| formula | case | method | remark | upper bound on log10(k∞/s⁻¹) at 200 °C | upper bound on log10(k∞/s⁻¹) at 300 °C | upper bound on log10(k∞/s⁻¹) at 400 °C |
|---|---|---|---|---|---|---|
| gas-phase reaction Sn(iPr-amd)2 → Sn(iPr-amd) + iPr-amd | iPr-amd: N,N'-diisopropylacetamidinato | a collision-limit estimate on ωB97M(2)//PBE0-D3(BJ) | not checked against measurements | -11.9 | -5.9 | -1.7 |
| gas-phase reaction InCl2(OtBu) → InCl2 + OtBu | - | a collision-limit estimate on r²SCAN-D4//PBE0-D3(BJ) | not checked against measurements | -10.6 | -5.3 | -1.6 |
| the gas-phase reaction Sr(acac)2 → Sr(acac) + acac | acac: acetylacetonato | a collision-limit estimate on PBE0-D3(BJ) | not checked against measurements | -32.4 | -23.1 | -16.6 |
| gas-phase reaction GaMe2(SiH3) → GaMe(SiH3) + Me | - | a collision-limit estimate on r²SCAN-D4//PBE0-D3(BJ) | not checked against measurements | -13.5 | -8.0 | -4.2 |
| gas-phase reaction Al(tBu)3 → Al(tBu)2 + tBu | - | a collision-limit estimate on ωB97M-V//PBE0-D3(BJ) | not checked against measurements | -10.4 | -4.9 | -1.0 |
| gas-phase reaction P(NEtMe)3 → P(NEtMe)2 + NEtMe | - | a collision-limit estimate on ωB97M-V//PBE0-D3(BJ) | not checked against measurements | -10.7 | -5.1 | -1.3 |
| the gas-phase reaction Ta(NEt)Br3 → Ta(NEt)Br2 + Br | - | a collision-limit estimate on PBE0-D3(BJ) | not checked against measurements | -27.3 | -19.5 | -14.0 |
| gas-phase reaction RuO3 → RuO2 + O | - | a collision-limit estimate on CCSD(T)//PBE0-D3(BJ) | not checked against measurements | -31.0 | -22.6 | -16.7 |
| gas-phase reaction TeCl → Te + Cl | - | a collision-limit estimate on r²SCAN-D4//PBE0-D3(BJ) | not checked against measurements; spin-orbit coupling is treated only roughly | -14.8 | -9.7 | -6.0 |
| gas-phase reaction SiH3(GeH3) → SiH3 + GeH3 | - | a collision-limit estimate on r²SCAN-D4//PBE0-D3(BJ) | not checked against measurements | -13.7 | -8.2 | -4.4 |
| gas-phase reaction TiCl(OH)3 → TiCl(OH)2 + OH | - | a collision-limit estimate on CCSD(T)//PBE0-D3(BJ) | not checked against measurements | -29.5 | -21.2 | -15.3 |
| gas-phase reaction Al(NHtBu)3 → Al(NHtBu)2 + NHtBu | - | a collision-limit estimate on ωB97M-V//PBE0-D3(BJ) | not checked against measurements | -25.6 | -17.4 | -11.6 |
| the gas-phase reaction HfEtCl3 → HfCl3 + Et | - | a collision-limit estimate on r²SCAN-D4//PBE0-D3(BJ) | not checked against measurements | -12.2 | -6.8 | -3.0 |
| gas-phase reaction Li(tfac) → Li + tfac | tfac: trifluoroacetylacetonato | a collision-limit estimate on CCSD(T)//PBE0-D3(BJ) | not checked against measurements | -38.1 | -28.4 | -21.7 |
| gas-phase reaction GeCl2(NH3) → GeCl2 + NH3 | - | a collision-limit estimate on CCSD(T)//PBE0-D3(BJ) | not checked against measurements | 8.1 | 9.7 | 10.7 |
| gas-phase reaction BMe2Et → BMeEt + Me | - | a collision-limit estimate on ωB97M-V//PBE0-D3(BJ) | not checked against measurements | -29.6 | -21.1 | -15.1 |
| gas-phase reaction Fe(nacnac)3 → Fe(nacnac)2 + nacnac | nacnac: N,N'-dimethyl-2,4-pentanediiminato | a collision-limit estimate on r²SCAN-D4//PBE0-D3(BJ) | not checked against measurements; the functionals disagree widely; a ground state's spin is unsure | 6.3 | 9.5 | 11.8 |
| the gas-phase reaction BMeF2 → BMeF + F | - | a collision-limit estimate on ωB97M-V//PBE0-D3(BJ) | not checked against measurements | -62.1 | -48.2 | -38.5 |
| gas-phase reaction ZrCl2(NMe2)2 → ZrCl2(NMe2) + NMe2 | - | a collision-limit estimate on CCSD(T)//PBE0-D3(BJ) | not checked against measurements | -22.4 | -15.1 | -10.0 |
| gas-phase reaction [Sc(NMe2)3]2 → 2 Sc(NMe2)3 | - | a collision-limit estimate on r²SCAN-D4//PBE0-D3(BJ) | not checked against measurements | -7.1 | -2.5 | 0.7 |
| gas-phase reaction Ru(iPr-fmd)3 → Ru(iPr-fmd)2 + iPr-fmd | iPr-fmd: N,N'-diisopropylformamidinato | a collision-limit estimate on PBE0-D3(BJ) | not checked against measurements | -7.5 | -2.3 | 1.4 |
| gas-phase reaction Li(OiPr) → Li + OiPr | - | a collision-limit estimate on CCSD(T)//PBE0-D3(BJ) | not checked against measurements | -26.4 | -18.9 | -13.7 |
| gas-phase reaction Zn(NiPr2)2 → Zn(NiPr2) + NiPr2 | - | a collision-limit estimate on ωB97M-V//PBE0-D3(BJ) | not checked against measurements | -13.4 | -7.4 | -3.1 |
| gas-phase reaction GeCl3(NMe2) → GeCl3 + NMe2 | - | a collision-limit estimate on CCSD(T)//PBE0-D3(BJ) | not checked against measurements | -15.1 | -9.1 | -4.8 |